DFT results

Task: estimate the BEEF-vdW result for KBe4As3 (#123).
Answer: atomic volume 17.8 Å3/atom

Q: What does r²SCAN+D3(BJ) give for NbW3S7Se (#156)?
A: The atomic volume is 18.5 Å3/atom.

Task: estimate the MACE-MPA-0 (machine-learned potential) result for Mg2ZnSnO4 (#12).
Answer: atomic volume 11.9 Å3/atom

Q: What does PET-OMat-S (machine-learned potential) give for NaFeF6 (#148)?
A: The atomic volume is 13.3 Å3/atom.

Task: estimate the GGA-PBEsol result for strontium orthostannate (#64).
Answer: atomic volume 14.8 Å3/atom

Q: What does GGA-PBEsol give for Rb2AgRhCl6 (#225)?
A: The atomic volume is 24.4 Å3/atom.

Task: estimate the GGA-PBEsol result for Sn4S3Te (Amm2).
Answer: atomic volume 25.6 Å3/atom

Task: estimate the GGA-PBEsol result for CoNiCu (#156) (at 12 gigapascals).
Answer: atomic volume 10.1 Å3/atom